According to r2SCAN meta-GGA, a recoiling O atom in HfO2 (monoclinic baddeleyite structure, axes a < b < c, β = 99°, bonded to 4 Hf, 192-atom cell at 0 K, kicked along [1 0.58 -0.25], 31° from pointing at a bonded neighbour, on a line that passes 1.0 Å from the O atom 2.8 Å ahead, one trajectory after a recoil of 35.7 eV) (remark: not checked against measurements) has a stored energy of the relaxed damage of 5.34 eV.

At the RPBE on r²SCAN geometries level, a PKA on the N sublattice of BN (F-43m) (184-atom simulation box at 0 K, one trajectory at recoil energy 29.7 eV, 4 bonded B neighbours, knock-on direction tilted approx. 3° from [110] and 33° from the direction towards one of them, N atom 2.5 Å forward along the recoil axis and 0.1 Å off it) (remark: not checked against measurements) shows a stored energy of the relaxed damage of 14.32 eV.

According to RPBE on r²SCAN geometries, a PKA on the W sublattice of WS2 (2H polytype, 6-fold S-coordinated, 150-atom supercell at 0 K, r2SCAN+rVV10 lattice constants, recoil ~3° off a bond axis, pointing towards that neighbour, 3° from the nearest bond direction, 130° from the c axis, impact parameter 0.1 Å to the S atom 2.4 Å ahead, single trajectory at a 27.1 eV recoil) (remark: not checked against measurements) has a stored energy of the relaxed damage of 14.40 eV.